[SCAN] ordered Sn0.25Si0.75O2 [P2/m, #10]: calculated band gap = 3.8 eV
[r2SCAN meta-GGA] antifluorite Mg2Ge [Fm-3m, #225], cell parameters taken from Mg2Si: Poisson's ratio (Hill average) = 0.165, longitudinal speed of sound in a polycrystal = 6.362 km/s, transverse speed of sound in a polycrystal = 4.031 km/s, elastic Debye temperature = 477.6 K [expt.: unstrained Mg2Ge (Fm-3m): Debye temperature = 492 K (single crystal, from elastic constants)]
[GGA-PBEsol] KLaHf2O6 [P4/mmm, #123]: bulk modulus = 179 GPa
[HSE06+D3(BJ)] TaNbSe [Imma, #74] (remark: doubtful: it includes the strain energy of another functional's geometry): energy relative to the P4mm order with 54% unlike pairs = 2.924 meV/atom
[M05-2X] ordered SrZr0.5Ti0.5N2 [P4mm, #99]: calculated band gap = 5.0 eV
[GGA-PBEsol] ZnGa2AsPO7 [R3] (remark: doubtful): hole mass (harmonic mean over directions) = 5.466 m_e
[GGA-PBEsol] BeMg3S4 [I-42m, #121]: formation energy = -1.3 eV/atom
[SG4] CuAlTe2 [Pmn21, #31]: lowest optical phonon at the zone centre (negative if imaginary) = 39.77 cm⁻¹
[GGA-PBEsol] ordered Mg0.2Zn0.8S0.2Te0.8 [I-4m2, #119]: formation energy = -0.5 eV/atom
[r2SCAN meta-GGA] Ti3NbRu2 [P4/mmm, #123], cell parameters taken from Ti3NbCo2: elastic constant C33 = 338.4 GPa, elastic constant C44 = 102.2 GPa, Poisson's ratio (Hill average) = 0.315, longitudinal speed of sound in a polycrystal = 6.716 km/s, transverse speed of sound in a polycrystal = 3.488 km/s, elastic Debye temperature = 477.8 K
[r²SCAN+D3(BJ)] ordered K0.5Na0.5Zn0.5Cd0.5Sb0.5P0.5 [P3m1, #156]: electron effective mass = 0.09 m_e
[HSE06 hybrid DFT] Ta3Ag [Cmmm, #65], P = 8 GPa: volume = 17 Å³/atom
[HSE06 hybrid DFT] CoP2O6 [P-31m], on the lattice of CoAs2O6: calculated band gap = 5.0 eV
[r²SCAN+D3(BJ)] TaW3S4Te4 [Pm, #6]: formation energy = -0.6 eV/atom
[HSE06 hybrid DFT] MgGaSiN3 [Cc, #9], -1% (001) biaxial strain: lattice constant a = 9.404 Å, lattice constant b = 5.437 Å, lattice constant c = 5.010 Å, density = 4.256 g/cm³, mean distance to the nearest neighbour = 1.808 Å, shortest distance from Si to its first shell of neighbours = 1.705 Å
[r²SCAN+rVV10] Cu3TeO3F3 [R3, #146]: formation energy = -1.2 eV/atom
[vdW-DF] SnS2 [R-3m], +1.5% biaxial strain in the (10-10) plane, other dimensions held: electron effective mass = 0.58 m_e
[HSE06+D3(BJ)] TaNbO [P4mm]: formation energy = -1.2 eV/atom
[r2SCAN meta-GGA] TaNb2Co2Al7 [Cm, #8]: density = 6.278 g/cm³, mean distance to the nearest neighbour = 2.634 Å, lattice constant a = 13.48 Å, lattice constant b = 5.406 Å, lattice constant c = 4.898 Å, β of the conventional cell = 93.57 °
[HSE06+D3] BCl3 [P63/m, #176], P = 8 GPa: elastic constant C33 = 66.21 GPa, elastic constant C44 = 11.92 GPa, Poisson's ratio (Hill average) = 0.303
[PET-OMat-S (machine-learned potential)] Mg4Pt3Cd [P4/mmm, #123]: elastic constant C44 = 61.77 GPa, Poisson's ratio (Hill average) = 0.330, longitudinal speed of sound in a polycrystal = 3.870 km/s, transverse speed of sound in a polycrystal = 1.948 km/s, elastic Debye temperature = 253.0 K
[r²SCAN+SOC] NbAu5 [Cmmm, #65], +2% (001) biaxial strain: density of states within about 0.2 eV of the Fermi level = 0.749 states/eV per atom, energy relative to the unstrained cell = 3.192 meV/atom, mean in-plane stress, positive in tension = 1.550 GPa
[GGA-PBEsol] Pd3AuSn6 [R-3m, #166]: formation energy = -0.4 eV/atom
[r2SCAN meta-GGA] MgZnHg4Se6 [Cm, #8]: formation energy = -0.5 eV/atom